Relaxed structures from a DFT study of Mg at the coincidence interface of Rh(111) with bcc Ta(110)

They can include metastable forms and reference structures, such as a clean host or a free molecule. Learned potentials proposed many of the starting structures, and made any amorphous part.

A periodic cell (MgRh83Ta40), relaxed in r2SCAN with the first 22 atoms held:
124
Lattice="-4.0309 6.9817 0 -6.7181 -6.9817 0 -1.6862 0.5122 24.852" pbc="T T T"
Ta -6.962 -2.056 20.617
Ta -7.423 0.761 20.642
Ta -2.049 0.761 20.642
Ta -5.618 4.926 20.617
Ta -9.33 -3.496 20.652
Ta -9.821 -0.754 20.651
Ta -4.446 -0.754 20.651
Ta -10.343 2.073 20.652
Ta -4.969 2.073 20.652
Ta -7.986 3.486 20.652
Rh -5.959 -2.443 22.842
Rh -4.616 4.539 22.842
Rh -7.479 -4.71 22.873
Rh -8.701 -2.368 22.888
Rh -7.414 -0.171 22.936
Rh -8.74 2.199 22.877
Rh -3.366 2.199 22.877
Rh -6.136 2.272 22.873
Rh -7.358 4.614 22.888
Rh -6.07 6.811 22.936
Rh -10.134 -0.016 22.974
Rh -4.759 -0.016 22.974
Rh -7.055 -6.05 0.292
Rh -8.368 -3.722 0.292
Rh -5.693 -3.695 0.267
Rh -9.733 -1.393 0.295
Rh -7.078 -1.36 0.308
Rh -4.357 -1.392 0.293
Rh -1.701 -1.36 0.31
Rh -5.712 0.93 0.292
Rh -8.413 0.979 0.311
Rh -3.038 0.981 0.313
Rh -7.025 3.259 0.291
Rh -4.349 3.286 0.268
Rh -7.036 -4.479 2.475
Rh -8.387 -2.155 2.481
Rh -5.704 -2.155 2.478
Rh -3.015 -2.158 2.477
Rh -9.736 0.173 2.48
Rh -7.051 0.178 2.483
Rh -4.362 0.172 2.48
Rh -1.675 0.178 2.481
Rh -8.387 2.511 2.475
Rh -5.693 2.501 2.474
Rh -3.01 2.513 2.478
Rh -4.359 4.828 2.48
Rh -5.693 -5.256 4.667
Rh -7.041 -2.93 4.672
Rh -4.352 -2.929 4.666
Rh -8.383 -0.601 4.673
Rh -5.697 -0.602 4.666
Rh -3.003 -0.603 4.665
Rh -7.038 1.725 4.662
Rh -4.349 1.726 4.665
Rh -1.66 1.725 4.663
Rh -5.692 4.051 4.666
Rh -3.008 4.052 4.67
Rh -4.35 6.379 4.671
Rh -8.369 -3.697 6.845
Rh -4.344 -1.389 6.838
Rh -2.992 0.947 6.85
Rh -7.051 3.28 6.836
Rh -7.026 -6.03 6.86
Rh -5.689 -3.714 6.856
Rh -9.714 -1.379 6.869
Rh -7.026 -1.379 6.865
Rh -8.37 0.95 6.867
Rh -5.686 0.951 6.853
Rh -4.344 3.266 6.856
Rh -5.68 5.594 6.862
Rh -7.05 -4.46 9.046
Rh -5.669 -2.184 9.038
Rh -6.98 0.16 9.048
Rh -4.335 0.154 9.008
Rh -1.621 0.151 9.036
Rh -5.731 2.53 9.006
Rh -2.975 2.502 9.024
Rh -8.371 -2.135 9.069
Rh -2.996 -2.135 9.053
Rh -9.709 0.189 9.054
Rh -8.382 2.501 9.075
Rh -4.326 4.78 9.05
Mg -4.47 1.787 11.088
Rh -10.98 -0.679 11.231
Rh -4.256 -2.954 11.335
Rh -7.037 -2.897 11.331
Rh -5.62 -0.665 11.262
Rh -8.339 -0.53 11.27
Rh -2.961 -0.497 11.258
Rh -7.098 1.676 11.332
Rh -1.663 1.681 11.289
Rh -9.802 1.762 11.346
Rh -9.65 -3.005 11.393
Rh -5.7 4.115 11.354
Ta -11.403 0.066 13.542
Ta -7.868 -4.166 13.562
Ta -5.487 -2.764 13.553
Ta -8.401 -1.443 13.573
Ta -3.059 -1.402 13.569
Ta -6.023 0.081 13.561
Ta -8.883 1.36 13.597
Ta -3.495 1.395 13.61
Ta -6.55 2.847 13.55
Ta -4.153 4.237 13.575
Ta -6.365 -4.874 15.946
Ta -9.351 -3.465 15.94
Ta -6.92 -2.09 15.934
Ta -9.882 -0.68 15.92
Ta -4.514 -0.675 15.928
Ta -7.447 0.714 15.939
Ta -2.083 0.721 15.925
Ta -5.023 2.115 15.938
Ta -8.014 3.513 15.931
Ta -5.592 4.898 15.926
Ta -7.832 -4.185 18.285
Ta -5.441 -2.782 18.264
Ta -8.393 -1.389 18.277
Ta -3.022 -1.384 18.277
Ta -11.338 0.01 18.285
Ta -5.958 0.007 18.291
Ta -8.917 1.409 18.285
Ta -3.545 1.419 18.28
Ta -6.488 2.796 18.281
Ta -4.101 4.207 18.264

A slab (MgRh83Ta40), relaxed in r2SCAN with the first 22 atoms held:
124
Lattice="-4.0309 6.9817 0 -6.7181 -6.9817 0 0 0 35.43" pbc="T T F"
Ta -6.312 -4.909 13.519
Ta -3.955 -3.496 13.519
Ta -6.962 -2.056 13.484
Ta -9.821 -0.754 13.518
Ta -4.446 -0.754 13.518
Ta -7.423 0.761 13.509
Ta -2.049 0.761 13.509
Ta -4.969 2.073 13.519
Ta -2.612 3.486 13.519
Ta -5.618 4.926 13.484
Rh -4.709 -4.783 15.744
Rh -7.479 -4.71 15.74
Rh -5.959 -2.443 15.709
Rh -3.366 2.199 15.744
Rh -6.136 2.272 15.74
Rh -4.616 4.539 15.709
Rh -8.701 -2.368 15.755
Rh -3.327 -2.368 15.755
Rh -7.414 -0.171 15.803
Rh -2.039 -0.171 15.803
Rh -10.134 -0.016 15.841
Rh -4.759 -0.016 15.841
Ta -7.837 -4.188 6.498
Ta -5.415 -2.789 6.495
Ta -8.371 -1.395 6.499
Ta -2.997 -1.395 6.499
Ta -5.955 0.002 6.497
Ta -0.581 0.002 6.497
Ta -8.912 1.397 6.503
Ta -3.537 1.396 6.503
Ta -6.493 2.794 6.497
Ta -4.071 4.192 6.496
Ta -6.355 -4.884 8.788
Ta -3.94 -3.489 8.778
Ta -6.897 -2.094 8.785
Ta -9.852 -0.695 8.786
Ta -4.477 -0.695 8.786
Ta -7.429 0.7 8.788
Ta -2.054 0.7 8.788
Ta -5.012 2.097 8.787
Ta -2.597 3.493 8.778
Ta -5.553 4.888 8.785
Ta -7.822 -4.192 11.137
Ta -5.429 -2.787 11.126
Ta -8.379 -1.392 11.137
Ta -3.005 -1.392 11.137
Ta -8.908 1.403 11.143
Ta -3.534 1.403 11.143
Ta -6.478 2.789 11.137
Ta -4.086 4.195 11.126
Ta -5.948 -0.001 11.154
Ta -0.574 -0.001 11.154
Rh -6.082 -5.488 18.034
Rh -7.392 -3.181 17.989
Rh -4.693 -3.206 18.014
Rh -6.057 -0.876 18.019
Rh -8.775 -0.846 18.032
Rh -3.399 -0.846 18.037
Rh -7.412 1.447 18.014
Rh -2.037 1.447 18.015
Rh -4.738 1.493 18.035
Rh -6.047 3.801 17.989
Rh -3.351 3.774 18.015
Rh -4.714 6.106 18.02
Rh -6.06 -3.955 20.199
Rh -7.412 -1.639 20.205
Rh -4.722 -1.64 20.207
Rh -2.034 -1.636 20.211
Rh -8.756 0.693 20.203
Rh -6.069 0.689 20.206
Rh -3.381 0.691 20.215
Rh -0.695 0.69 20.206
Rh -7.4 3.019 20.199
Rh -4.717 3.026 20.201
Rh -2.027 3.02 20.201
Rh -3.376 5.341 20.206
Rh -7.407 -4.735 22.388
Rh -4.719 -4.739 22.392
Rh -8.752 -2.414 22.407
Rh -6.066 -2.417 22.393
Rh -3.378 -2.415 22.395
Rh -10.091 -0.086 22.392
Rh -7.411 -0.085 22.394
Rh -4.727 -0.088 22.4
Rh -2.029 -0.082 22.408
Rh -6.064 2.245 22.39
Rh -3.376 2.244 22.395
Rh -4.719 4.566 22.395
Rh -6.067 -5.516 24.596
Rh -7.412 -3.189 24.608
Rh -4.726 -3.189 24.597
Rh -8.754 -0.863 24.608
Rh -6.063 -0.856 24.587
Rh -3.381 -0.865 24.599
Rh -7.411 1.464 24.598
Rh -4.72 1.472 24.6
Rh -2.036 1.464 24.59
Rh -6.063 3.795 24.6
Rh -3.376 3.796 24.606
Rh -4.724 6.124 24.59
Rh -6.078 -3.962 26.782
Rh -7.426 -1.647 26.804
Rh -4.732 -1.636 26.759
Rh -2.034 -1.627 26.766
Rh -8.758 0.678 26.784
Rh -6.065 0.688 26.763
Rh -3.374 0.685 26.771
Rh -0.701 0.687 26.758
Rh -7.412 3.018 26.773
Rh -4.713 3.024 26.782
Rh -2.04 3.043 26.818
Rh -3.363 5.33 26.817
Rh -7.386 -4.762 28.926
Rh -4.731 -4.744 28.94
Rh -6.015 -2.416 28.921
Rh -3.38 -2.409 28.928
Rh -7.401 -0.054 28.918
Rh -4.738 -0.097 28.925
Rh -2.017 -0.075 28.926
Rh -10.103 -0.05 28.926
Rh -6.06 2.241 28.933
Rh -3.41 2.218 28.928
Rh -4.778 4.548 28.926
Mg -8.756 -2.413 29.319

A slab (MgRh83Ta40), relaxed in r2SCAN with the first 22 atoms held:
124
Lattice="-4.0309 6.9817 0 -6.7181 -6.9817 0 0 0 35.43" pbc="T T F"
Ta -6.312 -4.909 13.519
Ta -3.955 -3.496 13.519
Ta -6.962 -2.056 13.484
Ta -9.821 -0.754 13.518
Ta -4.446 -0.754 13.518
Ta -7.423 0.761 13.509
Ta -2.049 0.761 13.509
Ta -4.969 2.073 13.519
Ta -2.612 3.486 13.519
Ta -5.618 4.926 13.484
Rh -4.709 -4.783 15.744
Rh -7.479 -4.71 15.74
Rh -5.959 -2.443 15.709
Rh -3.366 2.199 15.744
Rh -6.136 2.272 15.74
Rh -4.616 4.539 15.709
Rh -8.701 -2.368 15.755
Rh -3.327 -2.368 15.755
Rh -7.414 -0.171 15.803
Rh -2.039 -0.171 15.803
Rh -10.134 -0.016 15.841
Rh -4.759 -0.016 15.841
Ta -7.837 -4.188 6.5
Ta -5.414 -2.789 6.498
Ta -8.371 -1.394 6.502
Ta -2.997 -1.394 6.501
Ta -5.955 0.002 6.499
Ta -0.58 0.002 6.5
Ta -8.912 1.397 6.505
Ta -3.537 1.397 6.505
Ta -6.493 2.794 6.5
Ta -4.071 4.192 6.498
Ta -6.356 -4.885 8.79
Ta -3.94 -3.489 8.78
Ta -6.897 -2.094 8.787
Ta -9.852 -0.696 8.788
Ta -4.477 -0.695 8.788
Ta -7.429 0.7 8.79
Ta -2.054 0.7 8.79
Ta -5.012 2.097 8.79
Ta -2.597 3.492 8.78
Ta -5.554 4.888 8.787
Ta -7.821 -4.192 11.138
Ta -5.429 -2.787 11.127
Ta -8.379 -1.392 11.138
Ta -3.005 -1.392 11.138
Ta -8.908 1.403 11.144
Ta -3.534 1.403 11.144
Ta -6.478 2.789 11.138
Ta -4.086 4.195 11.127
Ta -5.948 0 11.155
Ta -0.574 -0.001 11.155
Rh -6.077 -5.487 18.035
Rh -7.387 -3.179 17.99
Rh -4.689 -3.205 18.016
Rh -6.053 -0.875 18.02
Rh -8.77 -0.845 18.033
Rh -3.395 -0.847 18.038
Rh -7.407 1.449 18.016
Rh -2.033 1.448 18.017
Rh -4.734 1.494 18.037
Rh -6.044 3.803 17.993
Rh -3.346 3.776 18.015
Rh -4.71 6.106 18.02
Rh -6.054 -3.955 20.2
Rh -7.405 -1.636 20.204
Rh -4.719 -1.639 20.213
Rh -2.025 -1.635 20.219
Rh -8.75 0.695 20.209
Rh -6.063 0.693 20.208
Rh -3.375 0.696 20.204
Rh -0.686 0.694 20.206
Rh -7.395 3.019 20.202
Rh -4.71 3.027 20.2
Rh -2.02 3.022 20.206
Rh -3.368 5.345 20.206
Rh -7.401 -4.734 22.397
Rh -4.712 -4.738 22.399
Rh -8.742 -2.412 22.405
Rh -6.049 -2.406 22.387
Rh -3.37 -2.414 22.399
Rh -10.086 -0.082 22.402
Rh -7.399 -0.083 22.4
Rh -4.71 -0.078 22.4
Rh -2.026 -0.089 22.389
Rh -6.055 2.247 22.396
Rh -3.365 2.246 22.398
Rh -4.718 4.573 22.387
Rh -6.069 -5.507 24.615
Rh -7.389 -3.179 24.592
Rh -4.712 -3.186 24.603
Rh -8.745 -0.872 24.619
Rh -6.055 -0.853 24.608
Rh -3.368 -0.86 24.608
Rh -7.4 1.469 24.606
Rh -4.697 1.479 24.608
Rh -2.025 1.461 24.589
Rh -6.054 3.802 24.605
Rh -3.377 3.803 24.595
Rh -4.71 6.128 24.613
Rh -6.04 -3.952 26.794
Rh -7.395 -1.631 26.795
Rh -4.72 -1.642 26.778
Rh -2.026 -1.632 26.776
Rh -8.747 0.691 26.788
Rh -6.049 0.706 26.785
Rh -3.372 0.689 26.79
Rh -0.687 0.708 26.792
Rh -7.402 3.019 26.783
Rh -4.731 3.014 26.793
Mg -2.027 3.022 26.804
Rh -3.366 5.335 26.794
Rh -7.394 -4.733 28.947
Rh -4.707 -4.74 28.94
Rh -6.068 -2.411 28.935
Rh -3.368 -2.405 28.929
Rh -10.09 -0.083 28.931
Rh -7.396 -0.071 28.936
Rh -4.71 -0.087 28.932
Rh -2.023 -0.065 28.924
Rh -3.376 2.243 28.949
Rh -6.057 2.253 28.941
Rh -4.699 4.57 28.927
Rh -8.741 -2.405 28.951

A slab (MgRh84Ta40), relaxed in r2SCAN with the first 22 atoms held:
125
Lattice="-4.0309 6.9817 0 -6.7181 -6.9817 0 0 0 35.43" pbc="T T F"
Ta -6.312 -4.909 13.519
Ta -3.955 -3.496 13.519
Ta -6.962 -2.056 13.484
Ta -9.821 -0.754 13.518
Ta -4.446 -0.754 13.518
Ta -7.423 0.761 13.509
Ta -2.049 0.761 13.509
Ta -4.969 2.073 13.519
Ta -2.612 3.486 13.519
Ta -5.618 4.926 13.484
Rh -4.709 -4.783 15.744
Rh -7.479 -4.71 15.74
Rh -5.959 -2.443 15.709
Rh -3.366 2.199 15.744
Rh -6.136 2.272 15.74
Rh -4.616 4.539 15.709
Rh -8.701 -2.368 15.755
Rh -3.327 -2.368 15.755
Rh -7.414 -0.171 15.803
Rh -2.039 -0.171 15.803
Rh -10.134 -0.016 15.841
Rh -4.759 -0.016 15.841
Mg -5.561 4.89 4.177
Ta -3.537 1.399 6.449
Ta -7.824 -4.184 6.478
Ta -5.418 -2.788 6.469
Ta -8.368 -1.396 6.471
Ta -3.043 -1.36 6.522
Ta -5.968 0 6.479
Ta -0.587 -0.02 6.464
Ta -8.912 1.397 6.476
Ta -6.488 2.817 6.465
Ta -4.026 4.16 6.514
Ta -6.348 -4.886 8.78
Ta -3.943 -3.485 8.775
Ta -6.898 -2.093 8.791
Ta -9.85 -0.7 8.782
Ta -4.498 -0.682 8.814
Ta -7.438 0.702 8.78
Ta -2.053 0.702 8.787
Ta -5.014 2.096 8.786
Ta -2.577 3.48 8.806
Ta -5.553 4.888 8.788
Ta -7.818 -4.198 11.136
Ta -5.429 -2.786 11.129
Ta -8.379 -1.394 11.14
Ta -3.002 -1.395 11.141
Ta -8.908 1.403 11.14
Ta -3.535 1.403 11.146
Ta -6.478 2.793 11.138
Ta -4.09 4.197 11.13
Ta -5.953 0.004 11.152
Ta -0.574 -0.004 11.154
Rh -6.079 -5.489 18.036
Rh -7.389 -3.181 17.99
Rh -4.692 -3.207 18.015
Rh -6.055 -0.876 18.02
Rh -8.772 -0.846 18.034
Rh -3.398 -0.846 18.034
Rh -7.409 1.447 18.016
Rh -2.035 1.447 18.016
Rh -4.735 1.493 18.036
Rh -6.046 3.801 17.99
Rh -3.348 3.775 18.015
Rh -4.712 6.105 18.019
Rh -6.057 -3.956 20.204
Rh -7.407 -1.639 20.207
Rh -4.718 -1.64 20.207
Rh -2.032 -1.639 20.207
Rh -8.752 0.693 20.208
Rh -6.066 0.69 20.208
Rh -3.378 0.693 20.208
Rh -0.691 0.69 20.208
Rh -7.398 3.02 20.202
Rh -4.713 3.026 20.204
Rh -2.023 3.02 20.202
Rh -3.375 5.342 20.207
Rh -7.403 -4.738 22.394
Rh -4.714 -4.739 22.398
Rh -8.747 -2.413 22.4
Rh -6.06 -2.413 22.397
Rh -3.373 -2.413 22.4
Rh -10.091 -0.085 22.398
Rh -7.403 -0.085 22.398
Rh -4.716 -0.085 22.398
Rh -2.029 -0.085 22.398
Rh -6.06 2.244 22.394
Rh -3.371 2.242 22.398
Rh -4.716 4.568 22.397
Rh -6.061 -5.515 24.602
Rh -7.404 -3.188 24.604
Rh -4.717 -3.187 24.604
Rh -8.748 -0.861 24.604
Rh -6.061 -0.86 24.604
Rh -3.374 -0.861 24.604
Rh -7.405 1.467 24.602
Rh -4.717 1.467 24.602
Rh -2.03 1.467 24.602
Rh -6.061 3.794 24.604
Rh -3.374 3.795 24.604
Rh -4.718 6.122 24.604
Rh -6.063 -3.965 26.781
Rh -7.407 -1.638 26.782
Rh -4.72 -1.637 26.782
Rh -2.033 -1.638 26.782
Rh -8.75 0.689 26.782
Rh -6.063 0.69 26.781
Rh -3.376 0.689 26.782
Rh -0.689 0.69 26.781
Rh -7.407 3.017 26.783
Rh -4.72 3.017 26.782
Rh -2.033 3.017 26.783
Rh -3.376 5.344 26.782
Rh -7.404 -4.738 28.934
Rh -4.717 -4.738 28.935
Rh -8.747 -2.411 28.935
Rh -6.06 -2.41 28.934
Rh -3.373 -2.411 28.935
Rh -10.091 -0.083 28.934
Rh -7.404 -0.083 28.934
Rh -4.716 -0.083 28.934
Rh -2.029 -0.083 28.934
Rh -6.06 2.243 28.934
Rh -3.373 2.244 28.935
Rh -4.716 4.571 28.934

A slab (MgRh84Ta40), relaxed in r2SCAN with the first 22 atoms held:
125
Lattice="-4.0309 6.9817 0 -6.7181 -6.9817 0 0 0 35.43" pbc="T T F"
Ta -6.312 -4.909 13.519
Ta -3.955 -3.496 13.519
Ta -6.962 -2.056 13.484
Ta -9.821 -0.754 13.518
Ta -4.446 -0.754 13.518
Ta -7.423 0.761 13.509
Ta -2.049 0.761 13.509
Ta -4.969 2.073 13.519
Ta -2.612 3.486 13.519
Ta -5.618 4.926 13.484
Rh -4.709 -4.783 15.744
Rh -7.479 -4.71 15.74
Rh -5.959 -2.443 15.709
Rh -3.366 2.199 15.744
Rh -6.136 2.272 15.74
Rh -4.616 4.539 15.709
Rh -8.701 -2.368 15.755
Rh -3.327 -2.368 15.755
Rh -7.414 -0.171 15.803
Rh -2.039 -0.171 15.803
Rh -10.134 -0.016 15.841
Rh -4.759 -0.016 15.841
Ta -7.837 -4.188 6.5
Ta -5.414 -2.789 6.498
Ta -8.371 -1.394 6.501
Ta -2.997 -1.394 6.501
Ta -5.955 0.002 6.5
Ta -0.58 0.002 6.5
Ta -8.911 1.397 6.505
Ta -3.537 1.397 6.505
Ta -6.493 2.794 6.5
Ta -4.07 4.192 6.498
Ta -6.356 -4.884 8.79
Ta -3.94 -3.489 8.78
Ta -6.897 -2.094 8.787
Ta -9.852 -0.696 8.788
Ta -4.477 -0.696 8.788
Ta -7.429 0.7 8.79
Ta -2.054 0.7 8.79
Ta -5.012 2.097 8.79
Ta -2.596 3.492 8.78
Ta -5.553 4.887 8.787
Ta -7.821 -4.192 11.138
Ta -5.429 -2.787 11.127
Ta -8.379 -1.393 11.138
Ta -3.004 -1.392 11.138
Ta -8.908 1.402 11.144
Ta -3.534 1.403 11.144
Ta -6.478 2.789 11.138
Ta -4.086 4.195 11.127
Ta -5.948 -0.001 11.155
Ta -0.574 -0.001 11.155
Rh -6.081 -5.49 18.036
Rh -7.39 -3.181 17.992
Rh -4.694 -3.208 18.015
Rh -6.056 -0.877 18.018
Rh -8.774 -0.847 18.033
Rh -3.399 -0.848 18.034
Rh -7.411 1.446 18.016
Rh -2.036 1.446 18.017
Rh -4.737 1.492 18.037
Rh -6.047 3.8 17.99
Rh -3.35 3.774 18.016
Rh -4.713 6.104 18.018
Rh -6.059 -3.958 20.204
Rh -7.41 -1.641 20.207
Rh -4.721 -1.642 20.207
Rh -2.034 -1.641 20.207
Rh -8.755 0.692 20.21
Rh -6.068 0.688 20.208
Rh -3.38 0.692 20.208
Rh -0.693 0.689 20.208
Rh -7.4 3.017 20.203
Rh -4.715 3.024 20.204
Rh -2.026 3.018 20.204
Rh -3.376 5.34 20.208
Rh -7.406 -4.74 22.396
Rh -4.716 -4.742 22.399
Rh -8.751 -2.415 22.403
Rh -6.06 -2.414 22.398
Rh -3.376 -2.415 22.399
Rh -10.095 -0.087 22.395
Rh -7.405 -0.085 22.398
Rh -4.718 -0.086 22.397
Rh -2.032 -0.088 22.397
Rh -6.064 2.242 22.394
Rh -3.375 2.239 22.399
Rh -4.722 4.566 22.397
Rh -6.066 -5.517 24.6
Rh -7.412 -3.193 24.592
Rh -4.722 -3.188 24.601
Rh -8.752 -0.863 24.601
Rh -6.065 -0.864 24.601
Rh -3.377 -0.863 24.607
Rh -7.408 1.465 24.609
Rh -4.717 1.465 24.6
Rh -2.034 1.463 24.604
Rh -6.061 3.795 24.601
Rh -3.372 3.796 24.599
Rh -4.719 6.121 24.606
Rh -6.069 -3.963 26.772
Rh -7.408 -1.646 26.773
Rh -4.722 -1.639 26.794
Rh -2.039 -1.644 26.788
Rh -8.75 0.69 26.789
Rh -6.068 0.689 26.788
Rh -3.385 0.685 26.789
Rh -0.687 0.687 26.787
Rh -7.41 3.013 26.788
Rh -4.719 3.017 26.768
Rh -2.037 3.014 26.792
Rh -3.379 5.347 26.791
Rh -7.413 -4.742 28.936
Rh -4.756 -4.719 28.949
Rh -8.754 -2.419 28.937
Rh -6.066 -2.415 28.935
Rh -7.409 -0.129 28.948
Rh -2.033 -0.086 28.935
Rh -3.373 2.24 28.936
Rh -6.026 2.265 28.947
Rh -4.717 4.575 28.935
Rh -3.374 -2.416 28.952
Rh -10.092 -0.083 28.952
Rh -4.722 -0.084 28.952
Mg -7.402 1.467 30.978

A slab (MgRh84Ta40), relaxed in r2SCAN with the first 22 atoms held:
125
Lattice="-4.0309 6.9817 0 -6.7181 -6.9817 0 0 0 35.43" pbc="T T F"
Ta -6.312 -4.909 13.519
Ta -3.955 -3.496 13.519
Ta -6.962 -2.056 13.484
Ta -9.821 -0.754 13.518
Ta -4.446 -0.754 13.518
Ta -7.423 0.761 13.509
Ta -2.049 0.761 13.509
Ta -4.969 2.073 13.519
Ta -2.612 3.486 13.519
Ta -5.618 4.926 13.484
Rh -4.709 -4.783 15.744
Rh -7.479 -4.71 15.74
Rh -5.959 -2.443 15.709
Rh -3.366 2.199 15.744
Rh -6.136 2.272 15.74
Rh -4.616 4.539 15.709
Rh -8.701 -2.368 15.755
Rh -3.327 -2.368 15.755
Rh -7.414 -0.171 15.803
Rh -2.039 -0.171 15.803
Rh -10.134 -0.016 15.841
Rh -4.759 -0.016 15.841
Ta -7.836 -4.188 6.498
Ta -5.414 -2.79 6.495
Ta -8.371 -1.395 6.499
Ta -2.997 -1.395 6.499
Ta -5.955 0.002 6.497
Ta -0.58 0.001 6.497
Ta -8.911 1.396 6.502
Ta -3.537 1.396 6.502
Ta -6.493 2.794 6.497
Ta -4.07 4.192 6.495
Ta -6.354 -4.885 8.787
Ta -3.939 -3.489 8.778
Ta -6.896 -2.094 8.785
Ta -9.851 -0.696 8.786
Ta -4.477 -0.695 8.786
Ta -7.428 0.7 8.788
Ta -2.053 0.7 8.788
Ta -5.012 2.097 8.787
Ta -2.596 3.492 8.778
Ta -5.553 4.887 8.785
Ta -7.821 -4.192 11.137
Ta -5.429 -2.787 11.126
Ta -8.379 -1.393 11.137
Ta -3.004 -1.392 11.137
Ta -8.908 1.402 11.143
Ta -3.534 1.403 11.143
Ta -6.478 2.789 11.137
Ta -4.086 4.195 11.126
Ta -5.948 -0.001 11.153
Ta -0.574 -0.001 11.154
Rh -6.081 -5.488 18.035
Rh -7.39 -3.182 17.989
Rh -4.693 -3.208 18.013
Rh -6.057 -0.876 18.019
Rh -8.773 -0.846 18.034
Rh -3.4 -0.847 18.032
Rh -7.41 1.447 18.015
Rh -2.036 1.447 18.014
Rh -4.736 1.494 18.034
Rh -6.046 3.801 17.988
Rh -3.349 3.775 18.014
Rh -4.712 6.106 18.018
Rh -6.057 -3.956 20.203
Rh -7.408 -1.638 20.206
Rh -4.719 -1.639 20.206
Rh -2.034 -1.64 20.204
Rh -8.753 0.692 20.208
Rh -6.068 0.689 20.208
Rh -3.38 0.692 20.206
Rh -0.692 0.689 20.206
Rh -7.4 3.019 20.202
Rh -4.716 3.025 20.202
Rh -2.025 3.019 20.201
Rh -3.377 5.341 20.204
Rh -7.407 -4.738 22.39
Rh -4.719 -4.74 22.396
Rh -8.75 -2.415 22.397
Rh -6.063 -2.415 22.394
Rh -3.375 -2.414 22.396
Rh -10.095 -0.086 22.396
Rh -7.406 -0.086 22.401
Rh -4.716 -0.085 22.397
Rh -2.031 -0.086 22.395
Rh -6.061 2.246 22.393
Rh -3.372 2.243 22.395
Rh -4.718 4.568 22.394
Rh -6.056 -5.511 24.596
Rh -7.405 -3.187 24.603
Rh -4.717 -3.185 24.602
Rh -8.746 -0.859 24.596
Rh -6.067 -0.859 24.598
Rh -3.377 -0.861 24.6
Rh -7.407 1.462 24.597
Rh -4.724 1.464 24.59
Rh -2.033 1.466 24.598
Rh -6.064 3.792 24.601
Rh -3.378 3.794 24.601
Rh -4.718 6.123 24.6
Rh -6.064 -3.964 26.78
Rh -7.409 -1.638 26.785
Rh -4.718 -1.632 26.776
Rh -2.034 -1.638 26.799
Rh -8.756 0.686 26.792
Rh -6.061 0.692 26.799
Rh -3.38 0.687 26.778
Rh -0.689 0.686 26.773
Rh -7.405 3.015 26.779
Rh -4.724 3.016 26.778
Rh -2.037 3.016 26.778
Rh -3.383 5.348 26.774
Rh -7.4 -4.735 28.931
Rh -4.72 -4.743 28.937
Rh -8.743 -2.406 28.934
Rh -6.067 -2.406 28.936
Rh -3.423 -2.44 28.945
Rh -10.093 -0.084 28.943
Rh -7.408 -0.088 28.939
Rh -4.717 -0.085 28.946
Rh -2.029 -0.026 28.944
Rh -6.065 2.244 28.945
Rh -3.377 2.242 28.937
Rh -4.672 4.541 28.946
Mg -2.035 -1.635 30.953
